DFT-r2SCAN run on Sr3SiO5 (space group I4/mcm) finished: magnetic moment per atom = 0.00 μB per atom
r2SCAN+rVV10 run on KVMoO6 (space group P-1) finished: B0 = 38 GPa